Calculated properties

crystal & space group & functional & remark & result \\
\hline
ordered In$_{0.25}$Ga$_{0.75}$N & P3m1, No. 156 & DFT (r2SCAN) & signs depend on the cell's orientation & SHG coefficient d$_{33}$ 13.4 pm/V; SHG coefficient d$_{22}$ -6.33 pm/V; SHG coefficient d$_{31}$ 3.90 pm/V \\
CuYS$_2$ & P2$_1$2$_1$2$_1$, No. 19 & DFT (r2SCAN) & signs depend on the cell's orientation & SHG coefficient d$_{14}$ 2.86 pm/V \\